DFT results

We ran r²SCAN on Ba2AgPd3Al4 in P-4m2 and found that its computed energy gap is 0.00 eV.